Formula, Symmetry, Case, Method, Mean nearest-neighbor separation [angstrom], Geometric slab thickness excluding atomic radii [angstrom], min. internuclear distance [angstrom]
AlAs₃In₂(100), No. 119, 6.4 Å thick film, PBE, 2.580, 4.887, 2.473